Simulation summary

compound  space group  functional  volume [Å³ per atom]
LiZnVO4  R3, no. 146  r2SCAN+U  13
Hg7Cd5  C2/m  r2SCAN  24
Sc3GeTe2  Fddd, no. 70  r2SCAN+rVV10  24
Ta6Cr3Co3C2  Imm2, no. 44  r2SCAN  13